- ZnCd₃Se₂STe [Pm]: r2SCAN enthalpy of mixing ΔH_mix from the Pmm2 end members Cd₄Se₂STe and Zn₄Se₂STe 7.280 meV per atom